Calculated properties

tetragonal SnAgMg(110) surface (I4/mmm, #139), 9.0 Å thick; N12; computed band gap 0.0 eV